Simulation summary

At the r²SCAN+SOC level, Ta$_{2}$VN$_{3}$ (space group #194) shows an energy of formation of -1.1 eV per atom. According to r2SCAN meta-GGA, tetragonal Bi$_{2}$Pd has an energy of formation of -0.2 eV per atom.